The B_Ge-Va_Si complex in zinc-blende Si₀.₅Ge₀.₅ (an ordered alloy, charge -1, spin 1, about C3v symmetry, nucleus: Si with 4 Ge at 2.40 to 2.41 Å, 6.17 Å from the atom with the most spin, mean of 3 alike) was studied in HSE06 (remark: the ground state is unsure; the isotropic part lacks core polarization), where its isotropic hyperfine interaction with the ²⁹Si nucleus equals -4.84 MHz and its anisotropic part b of the silicon-29 hyperfine interaction (where A∥ = a + 2b) equals -0.69 MHz.

the gas-phase dissociative electron attachment e⁻ + InH(OiPr) → In(OiPr) + H⁻ was studied in CCSD(T)//ωB97X-D3(BJ) (remark: not checked against measurements), where its thermodynamic threshold energy at 0 K equals 0.10 eV.

Within LAK on r2SCAN geometries, an O atom (bonded to 1 In, 1 Ga and 1 Zn; 3.44 Å from the defect) at interstitial H (charge +1; as a hydroxyl; nearest metals Zn at 2.4 Å, Zn at 2.5 Å, In at 2.6 Å, Ga at 2.9 Å and In at 3.0 Å) in amorphous InGaZnO4 (cooled at 3 K/ps) (remark: such values missed their lab check; a learned potential made the glass; includes a lasting rearrangement of the glass) is found to have an oxygen-17 quadrupolar coupling C_Q of 3.79 MHz.

the gas-phase reaction GeCl3(iPr-amd) → GeCl3 + iPr-amd (iPr-amd: N,N'-diisopropylacetamidinato) was studied in r2SCAN-D4//PBE0-D3(BJ) (remark: not checked against measurements), where its bond-breaking enthalpy at 298 K equals 291.6 kJ/mol.